Q: What does r2SCAN+rVV10 give for one NO molecule on suspended single-layer h-BN with a tetravacancy (one N plus its three neighbors) whose 6 edge atoms are substituted with O (in its physisorption well on the way out)?
A: The center-of-mass distance from the midplane of the sheet is 2.34 Å, the lateral dist. from CoM to defect center is 0.10 Å, the angle between the line from the molecule's N to its O and the normal that points away from the sheet is 175 degrees, the net Bader charge on the molecule is -0.01 e, the shortest distance from the molecule's O to the sheet's O is 3.06 Å and the minimum O(molecule)–B(membrane) separation is 3.36 Å.

Task: estimate the r2SCAN+rVV10 result for an individual O2 molecule on an unsupported graphene monolayer containing a single-ring six-vacancy cluster with 6 O_C substitutions on its rim (in its well within the opening).
Answer: center-of-mass distance from the midplane of the sheet 1.94 Å, lateral dist. from CoM to defect center 0.43 Å, acute angle between the molecule's axis and the sheet's normal 52 degrees, net Bader charge on the molecule 0.00 e, shortest distance from the molecule's O to the sheet's O 3.07 Å and O-O bond length in the molecule 1.224 Å